DFT results

Within DFT-PBEsol, Cs<sub>3</sub>Nb<sub>2</sub>S<sub>11</sub> in C2/c, no. 15 is found to have a heat of formation of -0.93 eV per atom.

Within MS-B86bl, MnIrNiAl in Pmmm, no. 47 (remark: doubtful: it relaxed to a cell whose proportions differ from the given one's by over 8%) is found to have a net spin moment of 1.16 μB/atom.

Ti<sub>3</sub>CrC<sub>4</sub> in Cmmm, no. 65 was studied in DFT (r2SCAN), where its theoretical band-gap energy equals 0.00 eV.

Within DFT-PBEsol, La<sub>2</sub>FeScSe<sub>6</sub> in Fm-3m, no. 225 (remark: doubtful) is found to have a maximum local spin moment of 0.896 Bohr magnetons.

Within DFT (r2SCAN), HgVC<sub>4</sub>N<sub>4</sub>S<sub>4</sub> in I-4, no. 82 is found to have a mass density of 2.670 g/cc, a mean NN distance of 1.477 Å, a lattice parameter along the a axis of 11.41 Å, a length of lattice vector c of 4.625 Å and a mean bond length between the V site and its 4 nearest neighbours of 1.896 Å.

Within DFT (LDA), Hf<sub>2</sub>Pt<sub>6</sub>B in Fm-3m, no. 225 (keeping the Ti<sub>2</sub>Pt<sub>6</sub>B lattice) is found to have a density of states within about 0.2 eV of the Fermi energy of 1.050 states/eV per atom.

Y<sub>2</sub>Zn<sub>2</sub>Tl in P4/mbm, no. 127 was studied in HSEsol, where its theoretical band-gap energy equals 0.00 eV.

Within hybrid DFT (HSE06), W3GaC2 in P63/mmc (at 16 GPa) is found to have a theoretical band-gap energy of 0.00 eV.

Within DFT-PBEsol, Li<sub>4</sub>FeP<sub>2</sub> in Immm, no. 71 is found to have a theoretical band-gap energy of 0.00 eV.

Within HSE06+BSE, YGaB<sub>2</sub>O<sub>6</sub> in R-3, no. 148 is found to have an E<sub>B</sub> of the lowest-lying direct exciton of 0.959 eV, a spectral position of the lowest-energy bright exciton of 6.475 eV and an index of refraction at 589 nm (excitons included) of 1.915.

ZrAgSi in I4/mmm, no. 139 was studied in OFR2, where its density of states within about 0.2 eV of the Fermi energy equals 0.280 states/eV per atom.

Within PET-OMat-S (machine-learned potential), CdZn3SSe3 in Cm is found to have a polycrystalline shear modulus in the Voigt-Reuss-Hill approximation of 24.67 GPa, an E<sub>VRH</sub> of 64.33 GPa, an isotropic Poisson ratio (VRH) of 0.304, a speed of sound (longitudinal, polycrystalline) of 4.202 km/s, a transverse elastic wave velocity in the polycrystal of 2.229 km/s and a Debye temperature from elastic constants of 256.6 K.

Within MACE-MPA-0 (machine-learned potential), Fe<sub>2</sub>Au<sub>6</sub>Ag in C2/m, no. 12 is found to have a mean atomic volume of 16.8 Å3/atom.

Ga<sub>5</sub>Sb<sub>3</sub>Se<sub>3</sub> in Pmm2, no. 25 was studied in DFT-PBEsol, where its heat of formation equals -0.28 eV per atom.

TaSbO5 in Pmc21 was studied in TPSS, where its directional harmonic mean hole mass ⟨1/m<sub>h</sub>*⟩⁻¹ equals 2.149 m_e.

Within OFR2, PdNi<sub>2</sub> in C2/m, no. 12 is found to have a density of states within about 0.2 eV of the Fermi energy of 1.405 states/eV per atom, a DOS spin polarization near E<sub>F</sub> of -79.58 % and a maximum local spin moment of 0.772 Bohr magnetons.